compound	symmetry	system	theory	remark	result
BiSbTe3	No. 160	2D form, 3 layers	r2SCAN+D3(BJ)	-	cleaving energy 0.33 J/m2
Ge3Si2	No. 15	indium-on-germanium substitution (site 1 of 3), 1 in 18	vdW-DF3-opt2	doubtful: it includes the strain energy of another functional's geometry	substitution energy 1.03 eV
Ba2AgAuSb2	P-6m2	neutral Ag-on-Ba antisite, 24-atom cell, from the pure elements	OFR2	doubtful: it includes the strain energy of another functional's geometry	defect formation energy 3.99 eV
Nb2VMo	No. 225	-	GAM	-	DOS within ~0.2 eV of EF 1.322 states/eV per atom; ⟨vF⟩ 4.712 10⁵ m/s
Zr2TaGe6	C222	-	HSE	-	calculated band gap 0.00 eV
A15 Cr3Si	-	germanium-on-chromium substitution, 1 in 24	HSE	-	DOS within ~0.4 eV of EF 0.472 states/eV per atom
BaCo2B2	No. 139	neutral interstitial carbon atom, 25-atom cell	r²SCAN	-	DOS within ~0.4 eV of EF 0.433 states/eV per atom
HfAuAl	P31m	-	HSE	-	DOS within ~0.4 eV of EF 0.311 states/eV per atom
(11-20) Zr2WVC4 surface	No. 160	6.3 Å film	N12	-	calculated band gap 0.00 eV
(11-20) HfTiN surface	No. 156	12.4 Å film	HSE	-	calculated band gap 0.00 eV
(11-20) InAuSb2 surface	No. 156	8.6 Å film	r²SCAN	-	γ_surf 0.18 J/m2
ZrSn4S7Se3	No. 156	phosphorus-on-selenium substitution (site 1 of 3), 1 in 9	r2SCAN+D3(BJ)	-	substitution energy 2.12 eV